dried amorphous SiO₂ with 1.4 × 10¹⁴ free OH/cm² and strained, exposed surface Si, reaction O-H* + HfCl4 → O-HfCl3* + HCl at a full inhibitor layer of aniline (bound by aniline → C6H6N* + H*; 1.4 per nm²), surface cell area 1.45 nm², p = 10 Pa by transition-state theory on r2SCAN+rVV10 (remark: not checked against measurements; one patch of a glass that a learned potential made; the slab has a lower form; with estimated vibrations) => log10 of the first-order rate constant for desorption of the gaseous product in s⁻¹ at 250 °C 10.9, log10 of the reaction probability at 250 °C -0.1
amorphous TiO₂ with 4.1 OH/nm², reaction O-H* + TiCl4 → O-TiCl3* + HCl at a full inhibitor layer of aniline (bound by aniline + OH* → C6H6N* + H2O; 2.7 per nm²), less one molecule per cell,, surface cell area 1.46 nm², p = 10 Pa by transition-state theory on r2SCAN+rVV10 (remark: not checked against measurements; one patch of a glass that a learned potential made; with estimated vibrations) => log10 of the first-order rate constant for desorption of the gaseous product in s⁻¹ at 250 °C 12.5, log10 of the reaction probability at 250 °C 0.0
amorphous HfO₂ with 6.7 OH/nm², reaction C3H9OSi* + H2O → C3H10OSi + OH* at a full inhibitor layer of hexamethyldisilazane (bound by SiMe3(NHSiMe3) + H* → SiC3H9* + SiC3H11N; 2.5 per nm²), surface cell area 1.19 nm², p = 10 Pa by transition-state theory on r2SCAN+rVV10 (remark: this method missed its lab check on layers' densities and losses; one patch of a glass that a learned potential made) => log10 of the first-order rate constant for desorption of the gaseous product in s⁻¹ at 250 °C 11.9, log10 of the reaction probability at 250 °C -4.7
amorphous Si3N4 with 4.3 NH2 and 4.3 NH per nm², reaction [C2H3O2]* + HfCp2Cl2 → Cl* + [C2H3O2]Hf(C5H5)2Cl (HfCp2Cl2 = dichlorobis(cyclopentadienyl)hafnium) at a full inhibitor layer of acetic acid (bound by AcOH + NH2* → C2H3O2* + NH3; 4.3 per nm²), less one molecule per cell,, 1.16 nm² cell, gas at 10 Pa by transition-state theory on r2SCAN+rVV10 (remark: not checked against measurements; its edge-sharing tetrahedra may be unusually reactive; one patch of a glass that a learned potential made; the slab has a lower form; with estimated vibrations) => log10 of the first-order rate constant for desorption of the gaseous product in s⁻¹ at 250 °C 12.5, log10 of the reaction probability at 250 °C -22.4